Computed values

Calculations on wurtzite AlN with Zn on 8.33% of the cation sites and Ti on 8.33% of the cation sites ((0001) film at 0% biaxial strain, one quasi-random Al40Zn4Ti4N48 cell, lowest unconstrained path found for polarization reversal in 48 formula units) with HSE06 on r2SCAN+rVV10 geometries (remark: not checked against measurements) yield a switching barrier Eb of 78.0 meV per formula unit.
With r2SCAN + harmonic transition-state theory, we obtain for one additional Cl atom incorporated in an amorphous Ru70Ta30 matrix (mean over cells, no tunneling) (remark: not checked against measurements; a most stable site has a host atom moved to another place, and a lower one may have been missed; an unconverged hop may be higher; for H in metallic glasses such barriers are mostly above the measured ones; a learned potential made the glass; may be off by several orders of magnitude) a log10 of the diffusion coefficient in m²/s at 25 °C of -40.4, a log10 of the diffusion coefficient in m²/s at 100 °C of -33.7 and a log10 of the diffusion coefficient in m²/s at 400 °C of -21.8.
Calculations on monoclinic P21/c HfO2 with 3.12% Mg substitution on the cation sublattice and, on the O sublattice, 1.56% charge-compensating plus 1.56% uncompensated vacancies (stress-free, one quasi-random Hf31MgO62 cell) with r2SCAN+rVV10 yield an effective coordination number of magnesium of 5.8, an average bond length of Mg of 2.117 Å, an effective coordination number of hafnium of 6.5, an average bond length of Hf of 2.121 Å, an effective coordination number of oxygen of 3.4 and an average bond length of O of 2.122 Å.
Calculations on the Al(CH2)(CH3)Cl···NH3 product complex formed by gas-phase abstraction from Al(CH3)2Cl by NH2 (doublet) with PW6B95-D3(BJ)//ωB97X-D3(BJ) (remark: not checked against measurements) yield an enthalpy change from the free reactants at 298 K of -140.1 kJ mol⁻¹.
Calculations on an In atom (bonded to 6 O; 3.83 Å from the defect) at an O vacancy (charge 0; the missing O was bonded to 3 In; nearest metals In at 1.5 Å, In at 1.9 Å, In at 2.7 Å, In at 2.8 Å and Zn at 2.9 Å) in non-crystalline In-Zn oxide of metal composition In:Zn = 5:1 with DFT-r2SCAN (remark: not checked against measurements; a learned potential made the glass; with the core hole its sign may differ) yield an initial-state In 1s core-level binding energy shift relative to the In average in the defect-free film of -0.07 eV and an initial-state In 1s core-level binding energy shift relative to the same atom in the defect-free structure of 0.31 eV.
With r2SCAN+rVV10, we obtain for AlMe2(OiPr) adsorbed on fluorinated rutile TiO2(110), with 5.2 terminal F and 5.2 bridging F per nm² (coverage 0.87 per nm², intact) (remark: the surface is metastable, as it has a lower form; at best metastable, as a reacted form is lower in r2SCAN+rVV10; a bond of the surface opens) a Bader charge on the adsorbate (net, positive for electron loss) of 0.41 e and an adsorption-induced vacuum level shift of -1.13 eV.
With r2SCAN-D4//ωB97X-D3(BJ), we obtain for Rh(C2H4)(acac) + HF → RhH(C2H4)(acac)F (gas phase, oxidative addition) (acac: acetylacetonate) (remark: the same calculation in ωB97M-V missed its lab check on transition metals' reaction enthalpies; a species has a lower, rearranged form) an enthalpy change of the reaction at 298 K of -84.7 kJ mol⁻¹.
Calculations on the vacancy-zinc pair (Vac_Ga–Zn_Ga) in hexagonal gallium mononitride (net spin 3 μB at charge -1 and 2 μB at charge -2) with r2SCAN + one-dimensional multiphonon theory with HSE06 coupling (remark: the spin is unsure; the pair isn't bound at some charges; from an extrapolated curve; other routes probably dominate; such values missed their lab check badly, and real capture can be far faster) yield a direct nonradiative multiphonon electron capture cross section at T = 300 K, initial charge state -1 of 3.3e-22 cm² and a σp(T = 300 K) for direct multiphonon capture of a hole at a defect of charge -2 of 4.6e-18 cm².
With PBEsol ΔSCF on r2SCAN+rVV10 geometries, we obtain for an N atom (in C2H7GaNO; bonded to 2 C and Ga, and to Zn of the surface) of the adsorbed product of the step O-Ga(NMe2)2* + H2O → O-Ga(NMe2)(OH)* + HNMe2 (earlier: Ga(NMe2)3 monomer binds at O-H and loses NMe2 as HNMe2) on hydroxylated (0001) surface of wurtzite ZnO with 5.6 bridging OH groups per nm² (coverage 0.92 per nm²) (remark: its lab check passed, but had no case like this; the slab has an unscreened polarization field; the slab's own field lowers the top's lines by roughly 0.2 eV against the substrate's; the product may have lower forms) an EB(N 1s) (adsorbate-free surface E_vac = 0, calibrated to one experimental line) of 401.93 eV.
With DFT-r2SCAN, we obtain for the vacancy-aluminum pair (Vac_Zn–Al_Zn) in zinc blende ZnSe in F-43m (charge -1, Cs symmetry, local vibrational mode: the highest of 3, mainly a stretch of Se-Al) a mode kinetic energy fraction on the defect Al of 0.83, a fractional contribution to the mode kinetic energy from a Se neighbour 2.36 Å away from the Al of the defect of 0.13 and an angle of the mode eigenvector to a ⟨111⟩ axis at the defect's aluminum atom of 8 °.
With rev-vdW-DF2, we obtain for MoO2I2 adsorbed on Mo(110) precovered with 3.6 C2H5 per nm² (1.12 nm² cell) a shortest Mo-Mo bond length at the adsorbate/surface interface of 2.48 Å, a shortest adsorbate-to-substrate I–Mo bond distance of 2.93 Å, a shortest adsorbate-to-substrate O–Mo bond distance of 2.05 Å, a longest Mo-I bond length in the adsorbate of 2.83 Å and a longest Mo-O bond length in the adsorbate of 2.12 Å.
Calculations on a vacant O site with SH introduced, near the interface of amorphous SiO2 on amorphous InGaZnO4 (0.8 Å into the amorphous InGaZnO4 from interface 1) with DFT-HSE06 (remark: one site in one model; a lower structure may be missing; the passivant doesn't stay bonded at the defect; includes a wider rearrangement of the stack; an unsure charge correction; not checked against measurements) yield a BE w.r.t. free SH radical (EF at amorphous InGaZnO4 VB maximum, positive = bound) of 9.54 eV and a binding energy EB w.r.t. an isolated SH radical (EF = (EC + EV)/2 in a-InGaZnO4, positive means bound) of 4.32 eV.
Calculations on an O atom (bonded to 1 Ga and 3 Zn; 3.43 Å from the defect) at an O vacancy (charge 0; the missing O was bonded to 1 Ga and 2 Zn; nearest metals Ga at 1.5 Å, Zn at 1.6 Å, Zn at 1.7 Å, Zn at 3.5 Å and Zn at 3.6 Å) in amorphous Ga-Zn oxide (Ga:Zn = 1:1) with LAK on r2SCAN geometries (remark: such values missed their lab check; a learned potential made the glass) yield a nuclear quadrupole coupling constant C_Q of ¹⁷O of -4.48 MHz.
Calculations on the elementary step AlCl₂F* + * → AlClF* + Cl* on NiAl(100) with Al termination with harmonic transition-state theory on r2SCAN+rVV10//rev-vdW-DF2 (remark: the same calculation in rev-vdW-DF2 missed its lab check on barriers) yield a log10 of the rate constant of the forward reaction in s⁻¹ at 200 °C of 9.9, a log10 of the rate constant of the forward reaction in s⁻¹ at 300 °C of 10.4, a log10 of the rate constant of the forward reaction in s⁻¹ at 400 °C of 10.8, a base-10 logarithm of the per-site reverse rate constant in s⁻¹ at 300 °C and unit coverages of 9.7 and a log10 of the probability of reaction per surface impingement from the gas at 300 °C of 0.0.
Calculations on a-Ga-Zn-O (Ga:Zn = 5:1) containing an F_i defect (at a site where it rests at charge -1 as a fluoride ion, with F bonded to Ga at 1.96 Å, Zn at 2.23 Å, Fermi level at the conduction band minimum, against ½F2) with HSE06 (relaxed in HSE06) (remark: a learned potential made the glass; not checked against measurements; one site in one model) yield an energy required to form the defect in charge state -1 of -3.77 eV.
Calculations on the gas-phase insertion NbF5 + GeH2 → Nb(GeH2F)F4 with CCSD(T)//ωB97X-D3(BJ) (remark: the same calculation in ωB97M-V missed its lab check on transition metals' reaction enthalpies; the bond is only partly broken in the product) yield an enthalpy change of the reaction at 298 K of -88.0 kJ mol⁻¹.